compound; symmetry; system; functional; remark; result
gallium arsenide (GaAs); #216; Ge_Ga at the As core of the 90° Shockley partial dislocation, Burgers vector 1/6⟨112⟩, line along ⟨110⟩, glide plane (111), core structure: glide set, with the double-period reconstruction, one defect per 16.0 Å of line; HSE06 on r²SCAN geometries; not checked against measurements; "stable q (core site, EF − EV = Eg/2) -1 e; lowest-formation-energy charge state in the bulk crystal, EF at midgap 1 e"
an extra Rh atom in hydrogenated amorphous silicon, with 10% H; -; Fermi level at mid-gap; DD-PBE0 on r²SCAN geometries; "not checked against measurements; a learned potential made the glass; no lower charge was tried"; charge state with the lowest formation energy -1 e
additional nickel atom in the amorphous Zn₂SiO₄ matrix; -; Fermi level at the middle of the band gap; HSE06 on r²SCAN geometries; "not checked against measurements; a learned potential made the glass"; charge state with the lowest formation energy 2 e
an extra Rh atom in amorphous TiO2; -; Fermi level at mid-gap; DD-PBE0 on r²SCAN geometries; "not checked against measurements; a learned potential made the glass"; charge state with the lowest formation energy 3 e
additional yttrium atom in the amorphous TiO₂ matrix; -; Fermi level at the middle of the band gap; DD-PBE0 on r²SCAN geometries; "not checked against measurements; a learned potential made the glass"; charge state with the lowest formation energy 3 e
additional rhodium atom in the amorphous GeSe matrix; -; Fermi level at the middle of the band gap; PBEsol on r²SCAN geometries; "not checked against measurements; a learned potential made the glass"; charge state with the lowest formation energy 1 e
an extra Ti atom in amorphous Si4O5N2; -; Fermi level at mid-gap; r²SCAN; "not checked against measurements; a learned potential made the glass; no lower charge was tried"; charge state with the lowest formation energy 0.00 e
single Ag atom inserted into an organosilicate glass network (SiCOH) with a 2:3 ratio of methyl groups to Si atoms; -; Fermi level at the middle of the band gap; r²SCAN+rVV10 on r²SCAN geometries; "not checked against measurements; the glass is a bond-switching model"; charge state with the lowest formation energy 1 e
an extra Co atom in amorphous Sc2O3; -; Fermi level at mid-gap; r²SCAN; "not checked against measurements; a learned potential made the glass"; charge state with the lowest formation energy 2 e
AlN; P63mc; P on N's site at the threading screw (c-type) dislocation, Burgers vector [0001], line along [0001], lowest core structure found, one defect per 10.0 Å of line; HSE06 on r²SCAN geometries; not checked against measurements; "stable q (core site, EF − EV = Eg/2) 0.00 e; lowest-formation-energy charge state in the bulk crystal, EF at midgap 0.00 e; (+2/0) transition level above the bulk valence band maximum for the defect at the dislocation core 2.64 eV; bulk defect level (+2/+1) above Ev 0.08 eV; bulk defect level (+1/0) above Ev 0.91 eV"
additional nickel atom in the amorphous Si₂N₂O matrix; -; Fermi level at the middle of the band gap; DD-PBE0 on r²SCAN geometries; "not checked against measurements; a learned potential made the glass; the guest binds to a flaw of the glass in some cells"; charge state with the lowest formation energy 1 e
indium phosphide (InP); #216; interstitial Li at the core of the 30° Shockley partial dislocation with In core atoms, Burgers vector 1/6⟨112⟩, line along ⟨110⟩, glide plane (111), core structure: glide set, with its core atoms paired along the line, one defect per 16.7 Å of line; HSE06 on r²SCAN geometries; not checked against measurements; "most stable charge state at the dislocation core with the Fermi level 65% of the way up the gap 1 e; stable q (bulk site, EF 65% of the way from VBM to CBM) 1 e"
atomic Ni incorporated interstitially in a-C:H ([H] = 36 at.%); -; Fermi level at the middle of the band gap; r²SCAN; "not checked against measurements; the glass is a bond-switching model"; charge state with the lowest formation energy 0.00 e
extra Ag atom in organosilicate glass (SiCOH) with one methyl group to three Si; -; Fermi level at the middle of the band gap; r²SCAN+rVV10 on r²SCAN geometries; "not checked against measurements; the glass is a bond-switching model"; charge state with the lowest formation energy 1 e
silicon carbide (SiC); #186; interstitial N at the core of the basal 90° Shockley partial dislocation with C core atoms, 4H polytype, Burgers vector 1/3⟨1-100⟩, line along ⟨11-20⟩, glide plane (0001), core structure: glide set, with the single-period reconstruction, one defect per 12.3 Å of line; HSE06 on r²SCAN geometries; not checked against measurements; "stable q (core site, EF − EV = Eg/2) 1 e; lowest-formation-energy charge state in the bulk crystal, EF at midgap 0.00 e; (+1/0) transition level above the bulk valence band maximum for the defect at the dislocation core 1.96 eV; (0/-1) transition level above the bulk valence band maximum for the defect at the dislocation core 2.57 eV; bulk defect level (+3/+1) above Ev 0.67 eV; bulk defect level (+1/0) above Ev 0.96 eV"
additional magnesium atom in the amorphous CaMgSi₂O₆ matrix; -; Fermi level at the middle of the band gap; r²SCAN; "not checked against measurements; a learned potential made the glass"; charge state with the lowest formation energy 2 e
interstitial Y in porous organosilicate glass (SiCOH) (methyl:Si ratio 2:3); -; Fermi level at the middle of the band gap; DD-PBE0 on r²SCAN geometries; "not checked against measurements; the glass is a bond-switching model; a higher charge may be more stable"; charge state with the lowest formation energy 1 e
additional lanthanum atom in the amorphous MgSiO₃ matrix; -; Fermi level at the middle of the band gap; DD-PBE0 on r²SCAN geometries; "not checked against measurements; a learned potential made the glass"; charge state with the lowest formation energy 3 e
an extra Co atom in amorphous SrTiO3; -; Fermi level at mid-gap; HSE06 on r²SCAN geometries; "not checked against measurements; a learned potential made the glass"; charge state with the lowest formation energy 2 e
additional ruthenium atom in the amorphous ZrSiO₄ matrix; -; Fermi level at the middle of the band gap; PBEsol on r²SCAN geometries; "not checked against measurements; a learned potential made the glass"; charge state with the lowest formation energy 1 e
additional potassium atom in the amorphous TeO₂ matrix; -; Fermi level at the middle of the band gap; r²SCAN+rVV10 on r²SCAN geometries; "not checked against measurements; a learned potential made the glass"; charge state with the lowest formation energy 1 e
an extra Rh atom in amorphous Ta3N5; -; Fermi level at mid-gap; PBEsol on r²SCAN geometries; "not checked against measurements; a learned potential made the glass"; charge state with the lowest formation energy 3 e
extra Ga atom in densified amorphous SiO₂; -; Fermi level at the middle of the band gap; r²SCAN+rVV10 on r²SCAN geometries; "not checked against measurements; the glass is a bond-switching model"; charge state with the lowest formation energy 1 e
additional molybdenum atom in the amorphous GeS₂ matrix; -; Fermi level at the middle of the band gap; r²SCAN; "not checked against measurements; a learned potential made the glass; no lower charge was tried; the guest binds to a flaw of the glass in some cells"; charge state with the lowest formation energy 0.00 e
additional gallium atom in the amorphous LaAlO₃ matrix; -; Fermi level at the middle of the band gap; r²SCAN; "not checked against measurements; a learned potential made the glass"; charge state with the lowest formation energy 3 e
yttrium interstitial in amorphous SiBCN with 8% hydrogen; -; Fermi level at the middle of the band gap; HSE06 on r²SCAN geometries; "not checked against measurements; the glass is a bond-switching model; the cell was lower at charge 0, which isn't counted; the guest binds to a flaw of the glass in some cells"; charge state with the lowest formation energy 1 e
an extra Ir atom in porous organosilicate glass (SiCOH) with two methyl groups to three Si; -; Fermi level at mid-gap; PBEsol on r²SCAN geometries; "not checked against measurements; the glass is a bond-switching model"; charge state with the lowest formation energy 0.00 e
Si; Fd-3m; Nb on Si's site at the Frank partial of interstitial type, Burgers vector 1/3⟨111⟩, line along ⟨110⟩, fault plane (111), core structure: 5/7 ring, with every atom fourfold, one defect per 15.4 Å of line; HSE06 on r²SCAN geometries; not checked against measurements; "stable q (core site, EF − EV = Eg/2) 0.00 e; lowest-formation-energy charge state in the bulk crystal, EF at midgap 0.00 e; bulk defect level (+1/0) above Ev 0.40 eV; bulk defect level (0/-1) above Ev 0.66 eV"
an extra Al atom in amorphous Hf2Si2O5N2; -; Fermi level at mid-gap; r²SCAN; "not checked against measurements; a learned potential made the glass"; charge state with the lowest formation energy 3 e
additional nickel atom in the amorphous InGaZnO₄ matrix; -; Fermi level at the middle of the band gap; r²SCAN; "not checked against measurements; a learned potential made the glass"; charge state with the lowest formation energy 2 e
additional gallium atom in the amorphous ZrO₂ matrix; -; Fermi level at the middle of the band gap; DD-PBE0 on r²SCAN geometries; "not checked against measurements; a learned potential made the glass"; charge state with the lowest formation energy 3 e
additional cobalt atom in the amorphous Zr₂Al₂O₇ matrix; -; Fermi level at the middle of the band gap; PBEsol on r²SCAN geometries; "not checked against measurements; a learned potential made the glass; an electronic state is unsure"; charge state with the lowest formation energy 2 e